Computed values

Formula & Space group & System & Functional & Remark & Result \\
\hline
gaseous MoCl4(OEt) & - & name: tetrachloro(ethoxo)molybdenum & binary-encounter-Bethe (BEB) theory on G0W0 levels//ωB97X-D3(BJ) & not checked against measurements & total electron-impact ionization cross section at 10 eV 0.0520 Å²; total electron-impact ionization cross section at 12 eV 0.746 Å²; total electron-impact ionization cross section at 15 eV 3.85 Å²; total electron-impact ionization cross section at 20 eV 10.0 Å²; total electron-impact ionization cross section at 30 eV 18.3 Å²; total electron-impact ionization cross section at 50 eV 24.9 Å² \\
4H-SiC & P63mc & C on Si's site next to a vacancy of Si, 4H polytype, charge -2, Cs symmetry, atom: the defect's C, with 4 C as neighbours & r2SCAN & the ground state's spin is unsure; further local modes may be missing & on-site force constant (stiffest axis, with all other atoms held) 25.4 eV/Å²; on-site force constant (middle axis, with all other atoms held) 20.2 eV/Å²; on-site force constant (softest axis, with all other atoms held) 16.4 eV/Å² \\
hydroxylated monoclinic HfO2(-111), with 2.3 terminal OH and 2.3 bridging OH per nm² & - & N atom (in C8H19N2OW; bonded to C and W, and to Hf of the surface) of the adsorbed product of the step O-W(NtBu)2(NMe2)* + H2O → O-W(NtBu)2(OH)* + HNMe2 (earlier: W(NtBu)2(NMe2)2 binds at O-H and loses NMe2 as HNMe2), coverage 0.76 per nm² & r²SCAN+rVV10 & the product may have lower forms & bond length N-C 1.49 Å; bond length N-W 1.88 Å; bond length N-Hf (to the surface) 2.32 Å; height above the adsorbate-free surface's top heavy atom 0.7 Å \\
the reaction Si2Cl6* → 2 SiCl3* on Si-terminated CoSi2(111) precovered with 3.6 CO per nm² & - & 1.12 nm² cell & r²SCAN+rVV10//rev-vdW-DF2 & the same calculation in rev-vdW-DF2 missed its lab check on clean surfaces' barriers; only an estimate, as no saddle converged; the clean surface's value is doubtful & energy of the transition state less that on the clean surface, both relative to the gas -0.54 eV \\
splitting of surface-bound SiI$_3$OCH(CH$_3$)$_2$ into surface-bound SiI$_2$OCH(CH$_3$)$_2$ and one iodine adatom on the silicon/titanium-terminated (131) face of C54 TiSi$_2$ (a-axis shortest, c-axis longest) & - & - & RPBE//rev-vdW-DF2 & not checked against measurements; an adsorbate has partly split & reaction energy (each species adsorbed separately) -1.38 eV \\
the reaction Mo((CH3)3CN)2(N(CH3)2)2* → Mo(CH3C(CH2)(CH3)N)((CH3)3CN)(N(CH3)2)2* + H* on Mo(321) precovered with 1.8 (CH3)3CN per nm² & - & 1.67 nm² cell & optB88-vdW//rev-vdW-DF2 & the same calculation in rev-vdW-DF2 missed its lab check on clean surfaces' barriers; it may split as it lands & activation barrier from the adsorbed reactant 0.74 eV \\
a-In–Ga–Zn–O with cation ratio In:Ga:Zn = 3:2:1 & - & O atom (neighbours Ga at 1.84 Å (which has 4 O), Ga at 2.08 Å (6 O), In at 2.13 Å (4 O), In at 2.39 Å (6 O)), defect-free, quenched sample 5, 1 eV broadening, energy scale calibrated to ZnO's measured peak & LAK with a full core hole on r²SCAN geometries & such values missed their lab check; a learned potential made the glass & onset of the O K-edge absorption (where the cross-section reaches 0.25 Mb) 532.23 eV; centroid of the O K-edge absorption (over 528 to 548 eV) 538.35 eV; peak energy of the O K-edge absorption (1st of 3 peaks) 534.1 eV; peak energy of the O K-edge absorption (2nd of 3 peaks) 536.1 eV; peak energy of the O K-edge absorption (3rd of 3 peaks) 538.4 eV \\
Ge-O bond-breaking reaction in wet etching of Ge silicate by aqueous HF (cluster model GeF$_3$-OSi(OH)$_3$) & - & 3 further explicit waters, etchant at 1 mol/L, associative path & LC-ωPBE-D3(BJ)/SMD//B3LYP-D4 & this method missed its lab check; the change with temperature is unreliable & log10 of the Eyring rate per bond in s⁻¹ (80 °C, 1 mol/L of etchant) 6.5 \\